Calculations on a film of bct In(101) on orthorhombic perovskite YScO3(001) with r²SCAN+rVV10 (remark: this method failed a lab check: work of separation) yield a W_sep of 0.901 J m-2.
With r²SCAN+rVV10, we obtain for Fm-3m NaCl(100) on R-3m Ba3V2O8(01-15), fit 3 a W_sep of 0.456 J m-2, a shortest interatomic distance across the interface of 2.29 angstrom and a dipole-induced potential shift at the interface of -0.0629 eV.
With r²SCAN+rVV10, we obtain for a film of cubic RbF(100) on B1 MgO(100) a W_sep of 0.314 J m-2, a shortest interatomic distance across the interface of 2.03 angstrom and a dipole-induced potential shift at the interface of -0.995 eV.
Calculations on a film of rhombohedral Ti8C5(0001) on hexagonal GaN(0001)A, lattice match 2 with r²SCAN+rVV10 (remark: this method failed a lab check: work of separation) yield a W_sep of 4.86 J m-2.
Calculations on a film of orthorhombic BaCl2(001) on orthorhombic FeSi2(010) with r²SCAN+rVV10 yield a W_sep of 0.582 J m-2, a shortest interatomic distance across the interface of 2.30 angstrom and a dipole-induced potential shift at the interface of -1.39 eV.
With r²SCAN+rVV10, we obtain for Fm-3m BaO(100) on I4/mmm BaO2(001) a W_sep of 0.879 J m-2, a shortest interatomic distance across the interface of 2.55 angstrom and a dipole-induced potential shift at the interface of -0.873 eV.
Calculations on a film of face-centered cubic Au(111) on trigonal La2O2Se(01-11) with r²SCAN+rVV10 (remark: this method failed a lab check: work of separation) yield a W_sep of 0.913 J m-2.
With r²SCAN+rVV10, we obtain for a film of fcc Cu(111) on rhombohedral Bi(0001) a W_sep of 1.22 J m-2, a shortest interatomic distance across the interface of 2.62 angstrom and a ΔΦ (Cu relative to Bi) of 0.841 eV.
Calculations on a film of cubic InP(110) on cubic Li2Se(110) with r²SCAN+rVV10 yield a W_sep of 1.13 J m-2, a shortest interatomic distance across the interface of 2.51 angstrom and a dipole-induced potential shift at the interface of 0.937 eV.
With r²SCAN+rVV10, we obtain for a film of cubic BaTe(100) on cubic CsPbF3(100) a W_sep of 0.578 J m-2, a shortest interatomic distance across the interface of 2.74 angstrom and a dipole-induced potential shift at the interface of 2.10 eV.
With r²SCAN+rVV10, we obtain for a film of cubic Xe(100) on cubic CdTe(100) a W_sep of 0.131 J m-2, a shortest interatomic distance across the interface of 4.18 angstrom and a dipole-induced potential shift at the interface of -0.141 eV.
With r²SCAN+rVV10, we obtain for a film of α-CaF2(110) on monoclinic Cu2GeSe3(010) a W_sep of 0.628 J m-2, a shortest interatomic distance across the interface of 1.89 angstrom and a dipole-induced potential shift at the interface of -2.09 eV.
With r²SCAN+rVV10, we obtain for a film of cubic TiN(100) on orthorhombic WP2(010) a W_sep of 1.18 J m-2, a shortest interatomic distance across the interface of 2.55 angstrom and a ΔΦ (TiN relative to WP2) of -2.23 eV.
Calculations on I4/mmm In(110) on F-43m BP(110) with r²SCAN+rVV10 (remark: this method failed a lab check: work of separation) yield a W_sep of 1.25 J m-2.
With r²SCAN+rVV10, we obtain for a film of B1 LiF(100) on orthorhombic Pb2OClF(010) a W_sep of 0.197 J m-2, a shortest interatomic distance across the interface of 2.51 angstrom and a dipole-induced potential shift at the interface of -0.544 eV.
Calculations on Fm-3m Th(100) on Fm-3m MgO(100) with r²SCAN+rVV10 (remark: this method failed a lab check: work of separation) yield a W_sep of 0.693 J m-2.
With r²SCAN+rVV10, we obtain for a film of cubic GaP(110) on monoclinic Nb2O5(100) a W_sep of 0.407 J m-2, a shortest interatomic distance across the interface of 1.67 angstrom and a dipole-induced potential shift at the interface of -0.556 eV.
With r²SCAN+rVV10, we obtain for a film of tetragonal CuGaS2(110) on cubic SrZrO3(110) a W_sep of 1.09 J m-2, a shortest interatomic distance across the interface of 1.83 angstrom and a dipole-induced potential shift at the interface of 0.916 eV.
Calculations on CoAl(110) bonded to Ti-terminated Ti2AlN(0001) with r²SCAN+rVV10 yield a W_sep of 4.84 J m-2, a work of adhesion (capped at twice the metal surface energy) of 4.84 J m-2, a θc of 35.8 ° and an interface spacing of 2.18 angstrom.
Calculations on bilayer BiOI with r²SCAN+rVV10 yield a work of separation W_sep of 0.274 J m-2, an interlayer shear force constant per unit area of 14.6 GPa/nm and a vertical distance between the layers' facing surface atoms of 3.13 angstrom.
With r²SCAN+rVV10, we obtain for a film of cubic NaF(100) on tetragonal LaOF(001) a W_sep of 0.448 J m-2, a shortest interatomic distance across the interface of 2.15 angstrom and a dipole-induced potential shift at the interface of -2.41 eV.
With r²SCAN+rVV10, we obtain for a film of α-CaF2(110) on orthorhombic InGaN2(100) [wurtzite (11-20)] a W_sep of 0.858 J m-2, a shortest interatomic distance across the interface of 1.93 angstrom and a dipole-induced potential shift at the interface of -2.51 eV.
With r²SCAN+rVV10, we obtain for a film of cubic ScN(100) on triclinic HfZrO4(001) [baddeleyite (001)], lattice match 2 a W_sep of 1.72 J m-2, a shortest interatomic distance across the interface of 2.02 angstrom and a dipole-induced potential shift at the interface of -1.74 eV.
Calculations on Fm-3m NaCl(100) on P-4m2 AlGaAs2(112) [zincblende (110)], fit 3 with r²SCAN+rVV10 yield a W_sep of 0.328 J m-2, a shortest interatomic distance across the interface of 2.34 angstrom and a dipole-induced potential shift at the interface of -1.74 eV.
With r²SCAN+rVV10, we obtain for a film of cubic ZnS(110) on trigonal Si3N4(10-10) a W_sep of 1.54 J m-2, a shortest interatomic distance across the interface of 2.00 angstrom and a dipole-induced potential shift at the interface of 0.684 eV.
Calculations on a film of cubic CaO(100) on orthorhombic Cd2GeAs4(001) with r²SCAN+rVV10 yield a W_sep of 0.329 J m-2, a shortest interatomic distance across the interface of 3.08 angstrom and a dipole-induced potential shift at the interface of -0.382 eV.
Calculations on a film of tetragonal SnO2(110) on rhombohedral MgCN2(01-12) with r²SCAN+rVV10 yield a W_sep of 0.854 J m-2, a shortest interatomic distance across the interface of 2.00 angstrom and a dipole-induced potential shift at the interface of 0.791 eV.
With r²SCAN+rVV10, we obtain for a film of cubic LaS(100) on cubic Nb3Ge(100) a W_sep of 1.83 J m-2, a shortest interatomic distance across the interface of 2.44 angstrom and a ΔΦ (LaS relative to Nb3Ge) of -1.64 eV.
Calculations on R-3c GaF3(10-14) on Fd-3m ZnAl2S4(110) with r²SCAN+rVV10 yield a W_sep of 1.13 J m-2, a shortest interatomic distance across the interface of 1.75 angstrom and a dipole-induced potential shift at the interface of 1.39 eV.
With r²SCAN+rVV10, we obtain for Fm-3m BaTe(100) on R-3m RbTmO2(0001) a W_sep of 0.150 J m-2, a shortest interatomic distance across the interface of 3.85 angstrom and a dipole-induced potential shift at the interface of 1.08 eV.
With r²SCAN+rVV10, we obtain for a film of hexagonal WC(10-10) on tetragonal Mo2N(101), lattice match 4 a W_sep of 5.36 J m-2, a shortest interatomic distance across the interface of 1.93 angstrom and a ΔΦ (WC relative to Mo2N) of 1.78 eV.
With r²SCAN+rVV10, we obtain for a film of face-centered cubic Pt(111) on hexagonal ZrB2(11-20), lattice match 4 a W_sep of 5.21 J m-2, a shortest interatomic distance across the interface of 2.18 angstrom and a ΔΦ (Pt relative to ZrB2) of 1.75 eV.